Ti2MoPt in Fm-3m was studied in vdW-DF2, where its density of states within about 0.2 eV of the Fermi level equals 0.470 states/eV per atom and its mean Fermi velocity equals 3.305 10⁵ m/s.
MoSe2TaTe2 in #156 (ε_biax = -0.8% in the (0001) plane) was studied in rVV10, where its density of states within about 0.2 eV of the Fermi level equals 0.524 states/eV per atom, its energy relative to the unstrained cell equals 1.639 meV/atom and its mean in-plane stress, positive in tension equals -1.293 GPa.
HfInTi2 in #123 was studied in DFT-PBEsol, where its density of states within about 0.2 eV of the Fermi level equals 0.977 states/eV per atom, its shear modulus (Hill average) equals 63.01 GPa, its Young's modulus (Hill average) equals 159.8 GPa, its elastic constant C11 equals 172.6 GPa, its elastic constant C12 equals 91.06 GPa and its elastic constant C13 equals 87.09 GPa.
Within DFT-PBEsol, AlNiF6 in R-3 (remark: doubtful: two programs disagree under PBEsol) is found to have a density of states within about 0.2 eV of the Fermi level of 0.810 states/eV per atom, a spin polarisation near the Fermi level of -86.02 % and a largest spin moment on one atom of 2.099 μB.
Within HSE12s, NbMnRuIr in F-43m (-0.5% biaxial strain in the (111) plane) is found to have a density of states within about 0.2 eV of the Fermi level of 0.110 states/eV per atom, a spin polarisation near the Fermi level of -7.10 %, a largest spin moment on one atom of 4.406 μB, an energy relative to the unstrained cell of 1.133 meV/atom and a mean in-plane stress, positive in tension of -2.408 GPa.
Within DFT-r2SCAN, AsAuTe4 in #12 is found to have a density of states within about 0.2 eV of the Fermi level of 0.485 states/eV per atom.
AuIn5Y in #123 was studied in DFT-r2SCAN, where its density of states within about 0.2 eV of the Fermi level equals 0.392 states/eV per atom.
CaLuSeS in R3m was studied in WC, where its density of states within about 0.2 eV of the Fermi level equals 0.334 states/eV per atom and its mean Fermi velocity equals 6.475 10⁵ m/s.
Within HISS, GeHf2 in #140 (ε_biax = -1% in the (001) plane) is found to have a density of states within about 0.2 eV of the Fermi level of 0.333 states/eV per atom, an energy relative to the unstrained cell of 3.708 meV/atom and a mean in-plane stress, positive in tension of -2.858 GPa.
Within PBEsol+SOC, Ga2IrLaRu in #119 is found to have a density of states within about 0.2 eV of the Fermi level of 0.419 states/eV per atom.
Within DFT-PBEsol, AlB2-type CaSi2 in #191 is found to have a density of states within about 0.2 eV of the Fermi level of 0.511 states/eV per atom and a mean Fermi velocity of 6.614 10⁵ m/s.
Within DFT-r2SCAN, MAX-phase CGaTa2 (ε_biax = -2.4% in the (0001) plane) is found to have a density of states within about 0.2 eV of the Fermi level of 0.329 states/eV per atom, an energy relative to the unstrained cell of 17.15 meV/atom and a mean in-plane stress, positive in tension of -8.571 GPa.
Sb2Sc3Zr in #115 was studied in MS2, where its density of states within about 0.2 eV of the Fermi level equals 0.791 states/eV per atom.
CuLaO3 in #167 was studied in DFT (LDA), where its density of states within about 0.2 eV of the Fermi level equals 0.280 states/eV per atom.
Within DFT (LDA), Cu2In2IrPdZr2 in #115 is found to have a density of states within about 0.2 eV of the Fermi level of 0.556 states/eV per atom.
La2P2PdPt in #187 (ε_biax = -2% in the (0001) plane) was studied in DFT (LDA), where its density of states within about 0.2 eV of the Fermi level equals 0.478 states/eV per atom and its mean in-plane stress, positive in tension equals -5.186 GPa.
Within DFT-r2SCAN, Al4Au5Hf in #123 (fixed HfIr5Al4 cell) is found to have a density of states within about 0.2 eV of the Fermi level of 0.343 states/eV per atom.
Within vdW-DF3-opt1, ScAgAl in P-6m2 is found to have a density of states within about 0.2 eV of the Fermi level of 0.783 states/eV per atom and a mean Fermi velocity of 4.035 10⁵ m/s.
IrNiSi2 in #26 was studied in DFT-HSE06, where its density of states within about 0.2 eV of the Fermi level equals 0.224 states/eV per atom, its shear modulus (Hill average) equals 101.0 GPa, its Young's modulus (Hill average) equals 261.2 GPa, its Poisson's ratio (Hill average) equals 0.292, its longitudinal speed of sound in a polycrystal equals 5.921 km/s and its transverse speed of sound in a polycrystal equals 3.207 km/s.
Within DFT-r2SCAN, Ta4C2PS in P-6m2 is found to have a density of states within about 0.2 eV of the Fermi level of 0.340 states/eV per atom.
BaP2V2 in #139 was studied in SOGGA11, where its density of states within about 0.2 eV of the Fermi level equals 0.716 states/eV per atom.
Within WC, Hf2Mo in I4/mmm (on the lattice of Ti2Mo) is found to have a density of states within about 0.2 eV of the Fermi level of 1.294 states/eV per atom and a mean Fermi velocity of 3.802 10⁵ m/s.
Within EV93, Ni2Pt7 in #162 (ε_biax = +0.8% in the (11-20) plane) is found to have a density of states within about 0.2 eV of the Fermi level of 1.423 states/eV per atom, a spin polarisation near the Fermi level of -47.77 % and a largest spin moment on one atom of 1.003 μB.
Al5RhW4 in #83 (fixed Ru4RhAl5 cell) was studied in DFT-HSE06, where its density of states within about 0.2 eV of the Fermi level equals 0.425 states/eV per atom.